Calculations on Cs2NaSbS4 (Fddd) with r2SCAN+rVV10 yield an average Bader volume of Cs of 42.4 Å3, an average Bader volume of Na of 9.4 Å3, an average Bader volume of Sb of 18.9 Å3 and an average Bader volume of S of 39.6 Å3.
Calculations on Ag₂Ge₃Te₄ (C2/m) with r2SCAN+rVV10 yield an average Bader volume of Ag of 20.9 Å3, an average Bader volume of Ge of 21.9 Å3 and an average Bader volume of Te of 32.6 Å3.
With DFT-r2SCAN, we obtain for In₅TaHf₆ (Cmmm) an average Bader volume of Hf of 18.2 Å3, an average Bader volume of Ta of 22.9 Å3 and an average Bader volume of In of 24.4 Å3.
With DFT-r2SCAN, we obtain for AlIr₃Sc₂ (Cmmm) an average Bader volume of Sc of 9.0 Å3, an average Bader volume of Ir of 23.2 Å3 and an average Bader volume of Al of 5.3 Å3.
With DFT-r2SCAN, we obtain for ZnAgPt₂ (R3̄m) an average Bader volume of Pt of 17.6 Å3, an average Bader volume of Ag of 15.3 Å3 and an average Bader volume of Zn of 10.5 Å3.
With r2SCAN+rVV10, we obtain for CuC2N3 (Cmcm) an average Bader volume of Cu of 16.1 Å3, an average Bader volume of C of 6.1 Å3 and an average Bader volume of N of 16.0 Å3.
Calculations on C₁₀H₁₅LiO₂S (P1̄) with r2SCAN+rVV10 yield an average Bader volume of Li of 3.2 Å3, an average Bader volume of H of 6.9 Å3, an average Bader volume of C of 10.0 Å3, an average Bader volume of O of 13.5 Å3 and an average Bader volume of S of 25.9 Å3.
With DFT-r2SCAN, we obtain for o-zirconium ruthenium phosphide an average Bader volume of Zr of 13.0 Å3, an average Bader volume of Ru of 16.7 Å3 and an average Bader volume of P of 16.1 Å3.
Calculations on C₁₀H₁₃BrO₄S (P1̄) with r2SCAN+rVV10 yield an average Bader volume of C of 8.2 Å3, an average Bader volume of H of 6.2 Å3, an average Bader volume of O of 17.3 Å3, an average Bader volume of S of 6.9 Å3 and an average Bader volume of Br of 34.6 Å3.
With DFT-r2SCAN, we obtain for PdCdK₂O₄ (P2/m) an average Bader volume of K of 17.1 Å3, an average Bader volume of Cd of 14.7 Å3, an average Bader volume of Pd of 12.0 Å3 and an average Bader volume of O of 12.7 Å3.
Calculations on GaCu₅BaP₂ (P4/mmm) with DFT-r2SCAN yield an average Bader volume of Ba of 25.5 Å3, an average Bader volume of Cu of 12.5 Å3, an average Bader volume of Ga of 14.1 Å3 and an average Bader volume of P of 22.0 Å3.
With DFT-r2SCAN, we obtain for WLaO₄F (C2/m) an average Bader volume of La of 18.1 Å3, an average Bader volume of W of 11.9 Å3, an average Bader volume of F of 17.7 Å3 and an average Bader volume of O of 18.2 Å3.